r2SCAN predicts that the Mn_Cu-H_i pair in Cu [Fm-3m] (108-site cell, d_pair = 4.01 Å, 1 host neighbor in common, CN(H–Cu) = 6) has an excess relaxation volume of the pair over the two separated defects combined of 0.1 Å3, a greatest distance moved by a host atom of 0.05 Å, a Bader charge on Mn of 0.72 e, a nearest Mn–Cu separation of 2.54 Å, a displacement of Mn from the ideal lattice site of 0.02 Å and a Bader charge on H of -0.28 e.